Calculated properties

formula & symmetry & case & method & volume [Å³/atom] \\
\hline
BaFeGe$_{2}$O$_{6}$ & C2/c, no. 15 & - & r2SCAN+U & 13.7 \\
CsInBr4 & I41/a & - & r2SCAN+rVV10 & 40.0 \\
NbIrSn & F-43m & - & PBE & 20.2 \\
Sc2Zr6In & P-6m2 & - & r2SCAN & 23.1 \\
KYBe4N4 & P4/mcc & - & r2SCAN+rVV10 & 10.8 \\
Ba3GeCl2 & Immm & no spin & HSEsol & 35.3 \\
Li$_{5}$CuN$_{2}$ & P6/mmm, no. 191 & - & r2SCAN & 10.8 \\
InGaS$_{2}$ & R3m, no. 160 & - & r2SCAN+rVV10 & 23.9 \\